| crystal | case | functional | remark | result |
|---|---|---|---|---|
| Co–ligand bond scission in Co(CH₃N(CH₃)CH₂CHN(CH₃)CH₃)* forming Co* and CH₃N(CH₃)CH₂CHN(CH₃)CH₃* on CoSi₂(111) with Si termination | - | harmonic transition-state theory on rev-vdW-DF2 | this method missed its lab check on barriers | log10(kf/s⁻¹) at 200 °C 4.5; log10(kf/s⁻¹) at 300 °C 6.1; log10(kf/s⁻¹) at 400 °C 7.3; log10 of the site-normalized backward rate constant in s⁻¹ at unit coverages, 300 °C 9.3 |
| the reaction cyclo[C(C(C)(CH3))CHCHC(CO)CHCH]* → cyclo[C(C(C)(CH3))CHCHC(C)CHCH]* + O* on Ru(10-11) | - | harmonic transition-state theory on rev-vdW-DF2 | this method missed its lab check on barriers | log10(kf/s⁻¹) at 200 °C 2.5; log10(kf/s⁻¹) at 300 °C 4.4; log10(kf/s⁻¹) at 400 °C 5.7; log10 of the site-normalized backward rate constant in s⁻¹ at unit coverages, 300 °C -0.8 |
| elementary step Si₂H₆_ad → 2 SiH₃_ad on Si-terminated NiSi₂(111) | - | harmonic transition-state theory on r2SCAN+rVV10//rev-vdW-DF2 | the same calculation in rev-vdW-DF2 missed its lab check on barriers; a lower path, on which other bonds change too, may exist | log10(kf/s⁻¹) at 200 °C 3.0; log10(kf/s⁻¹) at 300 °C 4.6; log10(kf/s⁻¹) at 400 °C 5.6; log10 of the site-normalized backward rate constant in s⁻¹ at unit coverages, 300 °C -6.4; log10 of the reaction probability per gas-surface collision at 300 °C -7.8 |
| breakdown of CCHCH₂CCCHCHC already adsorbed on rhodium (211) into CHCCCH₂CHC* and CHC* | - | harmonic transition-state theory on rev-vdW-DF2 | this method missed its lab check on barriers | log10(kf/s⁻¹) at 200 °C 0.2; log10(kf/s⁻¹) at 300 °C 2.5; log10(kf/s⁻¹) at 400 °C 4.1; log10 of the site-normalized backward rate constant in s⁻¹ at unit coverages, 300 °C -1.4 |
| CH₃C(C)CH(ads) → CH₂C(C)CH(ads) + H(ads) on ε-TaN(101̄1) (N termination) | - | harmonic transition-state theory on optB88-vdW//rev-vdW-DF2 | the same calculation in rev-vdW-DF2 missed its lab check on barriers | log10(kf/s⁻¹) at 200 °C -0.5; log10(kf/s⁻¹) at 300 °C 1.7; log10(kf/s⁻¹) at 400 °C 3.2; log10 of the site-normalized backward rate constant in s⁻¹ at unit coverages, 300 °C 1.6 |
| the reaction CH2CH2OH* → CHCH2OH* + H* on Ir(111) | - | harmonic transition-state theory on RPBE//rev-vdW-DF2 | - | log10(kf/s⁻¹) at 200 °C 8.3; log10(kf/s⁻¹) at 300 °C 9.2; log10(kf/s⁻¹) at 400 °C 9.7; log10 of the site-normalized backward rate constant in s⁻¹ at unit coverages, 300 °C 7.7 |
| H-transfer step from adsorbed Cu(C₂H₅) to the Cu(111) surface, Cu(C₂H₅)* → Cu(C₂H₄)* + H* | - | harmonic transition-state theory on rev-vdW-DF2 | this method missed its lab check on barriers; the barrier may be too low, as DFT didn't follow the whole path | log10(kf/s⁻¹) at 200 °C 5.1; log10(kf/s⁻¹) at 300 °C 6.4; log10(kf/s⁻¹) at 400 °C 7.3; log10 of the site-normalized backward rate constant in s⁻¹ at unit coverages, 300 °C 4.4 |
| the reaction Al(hfac)(CH3)* → Al(hfac)* + CH3* on Al-terminated θ-CuAl2(001) | hfac: hexafluoroacetylacetonate | harmonic transition-state theory on optB88-vdW//rev-vdW-DF2 | the same calculation in rev-vdW-DF2 missed its lab check on barriers | log10(kf/s⁻¹) at 200 °C -5.1; log10(kf/s⁻¹) at 300 °C -2.0; log10(kf/s⁻¹) at 400 °C 0.2; log10 of the site-normalized backward rate constant in s⁻¹ at unit coverages, 300 °C 6.6 |